First-principles data

According to DFT (r2SCAN), HfCo5B2 (Immm) has an energy of formation of -0.2 eV/atom.
According to DFT (r2SCAN), LaPdAuGe2 (I-4m2) has an energy of formation of -0.8 eV/atom.
At the r²SCAN+rVV10 level, C12H15FN2O4 (C2) shows an energy of formation of -0.4 eV/atom.
According to r²SCAN+rVV10, Y4CTe3 (Cmmm) has an energy of formation of -1.3 eV/atom.